GeMoSi3W [Amm2]
functional: BLYP
formation energy per atom: 0.0 eV atom⁻¹

MnCrGe2 [Fm-3m]
functional: r2SCAN+rVV10
remark: doubtful: it includes the strain energy of another functional's geometry
formation energy per atom: 0.2 eV atom⁻¹

Sn2SeTe3, sheet
functional: DFT-PBEsol
formation energy per atom: -0.1 eV atom⁻¹

KNbSe3 [R3m]
functional: DFT-PBEsol
formation energy per atom: -0.8 eV atom⁻¹